Calculated properties

At the r2SCAN meta-GGA level, SrCaTi2N4 (strontium calcium titanium nitride) [P4mm] (remark: signs depend on the cell's orientation) shows a piezoelectric tensor component e15 of -1.12 C/m2, a piezoelectric tensor component e31 of -0.15 C/m2 and a piezoelectric tensor component e33 of 0.17 C/m2.